According to r2SCAN, with faces that a learned potential relaxed and DFT didn't, Li2Mg3F8 (space group C2/m, no. 12) has a 5 nm particle formation energy from slabs optimized with a machine learning potential rather than DFT of -3.556 eV per atom.